Task: estimate the harmonic transition-state theory on rev-vdW-DF2 result for H<sub>2</sub>O* → OH* + H* on Al/Cu-terminated θ-CuAl<sub>2</sub>(101) (remark: this method missed its lab check on barriers).
Answer: log10 of the forward rate constant in s⁻¹ (200 °C) 10.1, log10 of the forward rate constant in s⁻¹ (300 °C) 10.5, log10 of the forward rate constant in s⁻¹ (400 °C) 10.9, log10 of the backward rate constant in s⁻¹ (300 °C, per site at unit coverages) 2.3 and log10 of the reaction probability per collision from the gas (300 °C) -0.6

Task: estimate the r2SCAN result for Ar bound to the Hf vacancy in HfN in Fm-3m (Ar coordinated by 6 N and 12 Hf, vacancy formation energy included, Ar referenced to Ar gas and removed Hf to elemental Hf) (remark: not checked against measurements).
Answer: solution energy (without zero-point energy) 7.10 eV and solution energy (with zero-point energy) 7.16 eV

Task: estimate the one-shot HSE06 on r2SCAN+rVV10 orbitals and geometries result for a freestanding Hf<sub>0.5</sub>Zr<sub>0.5</sub>O<sub>2</sub> membrane with (100) faces and 6 cation layers, derived from the polar oIII polymorph (Pca2_1) (polar axis c, Hf and Zr in alternate planes, 1×2 cell, bare, doped with 1 La for Hf and 1 F for O per 51 Å² cell, dopants in the second cation layer at the face with the lower vacuum level before doping) (remark: the same calculation in r2SCAN+rVV10 missed its lab check).
Answer: segregation energy from the film's middle (negative if favorable) -0.509 eV per La

Q: What does ωB97M-V/C-PCM//B3LYP-D4 give for Si–H oxidation in SiH(GeH<sub>3</sub>)(OH)–H (SiGe model cluster) by HO<sub>2</sub>⁻(aq) (with 3 extra water molecules treated explicitly, 1 mol L⁻¹ etchant, oxidation via a multistep mechanism) (remark: this method missed its lab check; the change with temperature is unreliable; probably too high, as this functional overestimates saddles with a long O-O bond)?
A: The log10 of the Eyring rate per bond in s⁻¹ (80 °C, 1 mol/L of etchant) is 3.9.

Q: What does HSE06 give for Mn incorporated on the Hf sublattice in HfSiO<sub>4</sub> in I4<sub>1</sub>/amd (charge +2, spin 5/2, about Cs symmetry, nucleus: Si with 4 O at 1.60 to 1.64 Å, 3.51 Å from the atom with the most spin)?
A: The net spin on the atom (in its Voronoi cell) is -0.017 electrons, the net s spin on the atom (in its PAW sphere) is -0.006 electrons, the net p spin on the atom (in its PAW sphere) is -0.014 electrons and the net d spin on the atom (in its PAW sphere) is -0.001 electrons.

Q: What does r2SCAN with half a core hole give for an O atom (of a hydroxyl; neighbours In at 2.10 Å (which has 5 O), In at 2.17 Å (5 O), In at 2.27 Å (6 O); H at 0.997 Å; 1.0 Å from the defect) at interstitial H (charge +1; as a hydroxyl; nearest metals In at 2.4 Å, In at 2.5 Å, Ga at 2.6 Å, In at 2.8 Å and In at 3.0 Å) in amorphous In-Ga-Zn-O (In:Ga:Zn = 2:1:1) (spectral broadening 1 eV, measured ZnO peak used as the energy calibration standard) (remark: not checked against measurements; a learned potential made the glass)?
A: The peak cross-section of the O K-edge absorption (1st of 2 peaks) is 0.76 Mb and the peak cross-section of the O K-edge absorption (2nd of 2 peaks) is 1.67 Mb.

Task: estimate the PBEsol result for Si diffusion along the Σ3(112)[1-10] symmetric tilt GB in bcc Mo (remark: the same calculation in r2SCAN missed its lab check).
Answer: energy of the substitutional Si above the most stable state of Si there 0.00 eV, energy of the pair of substitutional Si and a vacancy on Mo sites above the most stable state of Si there 2.52 eV and energy of the Si interstitial or interstitialcy above the most stable state of Si there 3.68 eV

Q: What does DD-PBE0 on HSE06 geometries give for C on Si's site next to Mg on Si's site in β-Si3N4 in P63/m (charge -1, spin 1/2, about C1 symmetry)?
A: The net spin on all the C atoms is 0.00 electrons, the net spin on all the Mg atoms is 0.00 electrons, the net spin on all the N atoms is 0.98 electrons and the net spin on all the Si atoms is 0.02 electrons.

Q: What does r2SCAN-D4//ωB97X-D3(BJ) give for the gas-phase dissociative electron attachment e⁻ + TeCl(NiPr2) → TeCl + NiPr2⁻ (remark: not checked against measurements)?
A: The thermochemical threshold energy at 0 K is 1.15 eV.

Q: What does HISS give for In replacing Hf near the interface of an amorphous HfO<sub>2</sub> layer on amorphous In<sub>2</sub>O<sub>3</sub> (at a depth of 5.4 Å in amorphous HfO<sub>2</sub> from interface 1, 7-fold coordinated by O) (remark: one site in one model; shallow levels aren't counted; includes a wider rearrangement of the stack)?
A: The stable charge with the Fermi level at the VBM of amorphous In2O3 is 1 e and the stable charge with the Fermi level at the CBM of amorphous In2O3 is -1 e.

Task: estimate the rev-vdW-DF2//r2SCAN+rVV10 result for the reaction NH2(surface) + 1/2 F2(g) → F(surface) + 1/2 N2(g) + H2(g) on reconstructed α-cristobalite SiO<sub>2</sub>(101) with NH<sub>2</sub>, after replacing 1.2 NH<sub>2</sub> per nm² by F (cell area 1.63 nm²) (remark: not checked against measurements; the surface is metastable, as it has a lower form).
Answer: mean reaction energy (from zero up to this coverage) -2.64 eV

Q: What does PBEsol ΔSCF on r2SCAN+rVV10 geometries give for a Br atom (in Br3Ti; bonded to Ti, and to Ni of the surface; one of 2 alike) of reacted TiBr4 (split into Br3Ti (on Ni and Si) and Br (on Si)) on bare NiSi (010) substrate (Pnma axes, b < a, c) (surface coverage 0.89 nm⁻²) (remark: its lab check passed, but had no case like this; the thin slab distorts; the surface is metastable, as it has a lower form; other products may be lower)?
A: The core-level Br 3d5/2 binding energy (from the Fermi level, calibrated to one measured line) is 69.02 eV.

Task: estimate the PBEsol on HSE06 geometries result for Ca on Hf's site next to interstitial Cu in monoclinic HfO2 in P21/c (charge +2, spin 1/2, about C1 symmetry, nucleus: Cu with 4 O at 1.80 to 1.83 Å, 1 Ca at 2.56 Å and 1 Hf at 2.60 Å, part of the defect, 3.86 Å from the atom with the most spin) (remark: not checked against measurements).
Answer: quadrupole coupling eQVzz/h of ⁶³Cu 46.4 MHz

Task: estimate the r2SCAN+rVV10//rev-vdW-DF2 result for the reaction AlH3(N(CH3)3)* → AlH3* + N(CH3)3* on Al/Ni-terminated NiAl(110) precovered with 2.4 dmap per nm² (1.64 nm² cell, dmap: 1-dimethylamino-2-propoxide) (remark: the same calculation in rev-vdW-DF2 missed its lab check on clean surfaces' barriers; the layer has a lower arrangement that the search missed; the barrier may be far too high, as the path may not begin at the reactant's lowest pose).
Answer: activation barrier from the adsorbed reactant 0.77 eV

Q: What does r2SCAN on HSE06 geometries give for a complex of a Sn substitutional and a Be substitutional in C in Fd-3m (charge -1, spin 1/2, about C3v symmetry, nucleus: C with 4 C at 1.54 Å, 3.95 Å from the atom with the most spin)?
A: The net spin on the atom (in its Voronoi cell) is 0.003 electrons.

Q: What does binary-encounter-Bethe (BEB) theory on G0W0 levels//ωB97X-D3(BJ) give for gaseous Ti(OiPr)2 (name: diisopropoxotitanium) (remark: not checked against measurements)?
A: The total electron-impact ionization cross section at 50 eV is 24.3 Å², the total electron-impact ionization cross section at 70 eV is 25.8 Å², the total electron-impact ionization cross section at 100 eV is 25.3 Å², the total electron-impact ionization cross section at 200 eV is 20.4 Å², the total electron-impact ionization cross section at 500 eV is 12.1 Å² and the total electron-impact ionization cross section at 1000 eV is 7.39 Å².